Q: What does PBEsol with the coupling to phonons give for cubic BaPdP (P2_13, no. 198)?
A: The Sommerfeld coefficient is 2.57 mJ/(mol K²).

Q: What does PBEsol with the coupling to phonons give for YIr2Al (R-3m)?
A: The Sommerfeld coefficient is 6.79 mJ/(mol K²).

Q: What does PBEsol with the coupling to phonons give for cubic SrTl (Pm-3m, no. 221)?
A: The Sommerfeld coefficient is 4.30 mJ/(mol K²).

Task: estimate the PBEsol with the coupling to phonons result for cubic MgSn3SbTe3 (Pm-3m, no. 221).
Answer: Sommerfeld coefficient 8.55 mJ/(mol K²)

Q: What does PBEsol with the coupling to phonons give for tetragonal CaRhN (P4_2/mmc, no. 131)?
A: The Sommerfeld coefficient is 5.46 mJ/(mol K²).

Task: estimate the PBEsol with the coupling to phonons result for Mo2AlB (P63/mmc).
Answer: Sommerfeld coefficient 8.72 mJ/(mol K²)

Task: estimate the PBEsol with the coupling to phonons result for cubic Pt7Al (Fm-3m, no. 225).
Answer: Sommerfeld coefficient 32.98 mJ/(mol K²)